{"compound": "VNi2Ga", "space_group": "I4/mmm", "method": "DFT-r2SCAN", "remark": "doubtful: it includes the strain energy of another functional's geometry", "E_f [eV atom⁻¹]": -0.31}
{"compound": "ordered ZnSi0.5Ge0.5As2", "space_group": "Ama2", "method": "DFT-PBEsol", "E_f [eV atom⁻¹]": -0.11}
{"compound": "Hf2SnN4", "space_group": "Cmcm", "method": "DFT-PBEsol", "E_f [eV atom⁻¹]": -1.05}
{"compound": "TaNb4Ga3", "space_group": "I4/mcm", "method": "PET-OMAD-S (machine-learned potential)", "E_f [eV atom⁻¹]": -0.35}
{"compound": "BaSr2In3", "space_group": "P4/mmm", "method": "DFT-PBEsol", "E_f [eV atom⁻¹]": -0.45}
{"compound": "CoRhAs2", "space_group": "P21/m", "method": "r²SCAN-L", "remark": "doubtful: it includes the strain energy of another functional's geometry", "E_f [eV atom⁻¹]": -0.32}
{"compound": "ZnIr2Sn2", "space_group": "P-3m1", "method": "DFT-r2SCAN", "E_f [eV atom⁻¹]": -0.23}
{"compound": "Ta2WS5Se", "space_group": "Cm", "method": "r²SCAN+rVV10", "E_f [eV atom⁻¹]": -1.11}
{"compound": "MgHf4Zn5", "space_group": "P4/mmm", "method": "DFT-PBEsol", "E_f [eV atom⁻¹]": -0.17}
{"compound": "PdCu2Sn2", "space_group": "P-6m2", "method": "optB88-vdW", "remark": "doubtful: it includes the strain energy of another functional's geometry", "E_f [eV atom⁻¹]": -0.01}
{"compound": "Au8Zn2Sn", "space_group": "C2/m", "method": "optB88-vdW", "remark": "doubtful: it includes the strain energy of another functional's geometry", "E_f [eV atom⁻¹]": -0.05}
{"compound": "Ti5Mo3Al4N4", "space_group": "P3m1", "method": "DFT-r2SCAN", "E_f [eV atom⁻¹]": -0.92}
{"compound": "In2Ga2ZnCuO8", "space_group": "Pm", "method": "DFT-r2SCAN", "E_f [eV atom⁻¹]": -1.73}
{"compound": "Ir8Cu", "space_group": "I4/mmm", "method": "DFT-HSE06", "remark": "doubtful: it includes the strain energy of another functional's geometry", "E_f [eV atom⁻¹]": 0.11}
{"compound": "Ba2InPbP", "space_group": "P21/m", "method": "DFT-r2SCAN", "E_f [eV atom⁻¹]": -0.90}
{"compound": "ordered Pt2CuIn0.5Ga0.5", "space_group": "I4/mmm", "method": "DFT-PBEsol", "E_f [eV atom⁻¹]": -0.41}
{"compound": "Zr4Ni3PdBi4", "space_group": "Fmm2", "method": "r²SCAN+D3(BJ)", "E_f [eV atom⁻¹]": -0.42}
{"compound": "La3Sb", "space_group": "Pm-3m", "method": "vdW-DF3-opt1", "remark": "doubtful: it includes the strain energy of another functional's geometry", "E_f [eV atom⁻¹]": -0.65}
{"compound": "CsTaP2O8", "space_group": "C2/m", "method": "DFT-PBEsol", "E_f [eV atom⁻¹]": -2.58}
{"compound": "ordered CdS0.4Se0.4Te0.2", "space_group": "Cm", "method": "DFT-r2SCAN", "E_f [eV atom⁻¹]": -0.73}
{"compound": "Ga3Al2N2P3", "space_group": "Cm", "method": "DFT-HSE06", "remark": "doubtful: it includes the strain energy of another functional's geometry", "E_f [eV atom⁻¹]": -0.55}
{"compound": "In4HgTe3", "space_group": "P2/c", "method": "r²SCAN+D3(BJ)-ATM", "remark": "doubtful: it includes the strain energy of another functional's geometry", "E_f [eV atom⁻¹]": -0.29}
{"compound": "Nb4W3Mo2", "space_group": "P-3m1", "method": "DFT-r2SCAN", "E_f [eV atom⁻¹]": -0.10}
{"compound": "TiNb2Ru3", "space_group": "P-3m1", "method": "vdW-DF3-opt2", "remark": "doubtful: it includes the strain energy of another functional's geometry", "E_f [eV atom⁻¹]": -0.36}
{"compound": "AlGeO3", "space_group": "P-31m", "method": "MACE-MPA-0 (machine-learned potential)", "E_f [eV atom⁻¹]": -2.37}
{"compound": "Ta4Nb3N7", "space_group": "P-6m2", "method": "DFT-HSE06", "E_f [eV atom⁻¹]": -1.34}
{"compound": "ordered Sn0.6Si0.2Ge0.2", "space_group": "R3m", "method": "vdW-DF2", "remark": "doubtful: it includes the strain energy of another functional's geometry", "E_f [eV atom⁻¹]": 0.17}
{"compound": "HfZr2Ti3Sn3", "space_group": "Amm2", "method": "BLYP", "remark": "doubtful: it includes the strain energy of another functional's geometry", "E_f [eV atom⁻¹]": -0.22}
{"compound": "Ir6Te3S", "space_group": "R3", "method": "PET-OMAD-S (machine-learned potential)", "E_f [eV atom⁻¹]": 0.29}
{"compound": "BiAs7Se12", "space_group": "Pm", "method": "DFT-HSE06", "E_f [eV atom⁻¹]": -0.12}
{"compound": "Sc12SbAsSe10", "space_group": "C2/m", "method": "DFT-r2SCAN", "E_f [eV atom⁻¹]": -1.75}
{"compound": "CdNbVO6", "space_group": "Amm2", "method": "DFT-r2SCAN", "E_f [eV atom⁻¹]": -2.33}